Computed values

At the HISS level, AcF<sub>2</sub>I [No. 164] ([1-100] axis strained uniaxially by -2.4%) shows a calculated min. direct gap of 5.709 eV.

According to revPBE0, SnGeSiO<sub>6</sub> [No. 149] has a calculated min. direct gap of 5.003 eV.

At the HSE06 level, Ag<sub>2</sub>CdGeTe<sub>2</sub>Se<sub>2</sub> [No. 5] (+1.5% biaxial strain in (100), no Poisson relaxation) shows a calculated min. direct gap of 0.666 eV, a total energy per atom referenced to zero strain of 3.812 meV atom⁻¹ and an average in-plane stress (σ<sub>xx</sub> + σ<sub>yy</sub>)/2 (tensile > 0) of 1.343 GPa.

According to GLLB-SC, AgNCO [P21/m] (+1% biaxial strain in the (001) plane) has a calculated min. direct gap of 5.035 eV.

According to HSE06, HfGe<sub>2</sub>SiO<sub>8</sub> [No. 119] has a calculated min. direct gap of 3.582 eV.

At the DD-r²SCANH+SOC level, Cs<sub>2</sub>SiP<sub>2</sub> [No. 72] (constrained to the Cs<sub>2</sub>GeP<sub>2</sub> lattice) shows a calculated min. direct gap of 2.986 eV.

At the HSE06+D3(BJ) level, HfSSe [No. 156] (under 4 GPa pressure) shows a calculated min. direct gap of 1.704 eV.

According to GW (G0W0 from r²SCAN), AgCdAsS4 [I-4] has a calculated min. direct gap of 2.716 eV.

According to MS1, Sr<sub>3</sub>NF<sub>3</sub> [No. 11] (constrained to the Ba<sub>3</sub>NF<sub>3</sub> lattice) has a calculated min. direct gap of 1.905 eV.

According to HSE06, half-Heusler TiIrAs has a calculated min. direct gap of 1.654 eV and a hole effective mass (harmonic mean over directions) of 0.423 m_0.

According to DD-RSH-CAM, 9R-ZnS [No. 160] has a calculated min. direct gap of 4.171 eV. Measurements on ZnS (sphalerite, F-43m) find a band gap of 3.6 eV.

According to DD-RSH-CAM, reidite (ZrSiO<sub>4</sub>) [No. 88] (under 15 GPa pressure) has a calculated min. direct gap of 7.890 eV.

According to HISS, LuSbO4 [I41/a] (on the lattice of LaSbO4) has a calculated min. direct gap of 4.777 eV.

At the r²SCANh+SOC level, the strontium tin sulfide SrSnS<sub>3</sub> [No. 167] (constrained to the BaSnS<sub>3</sub> lattice) shows a calculated min. direct gap of 0.992 eV.

According to HSE06, RhGaS [Pmn21] (+2% uniaxial strain along [010]) has a calculated min. direct gap of 1.031 eV, a total energy per atom referenced to zero strain of 3.844 meV atom⁻¹ and a uniaxial stress (+ tensile, − compressive) of 3.875 GPa.

According to HSE06, TiSiC<sub>2</sub> [No. 156] (under 3 GPa pressure) has a calculated min. direct gap of 1.705 eV.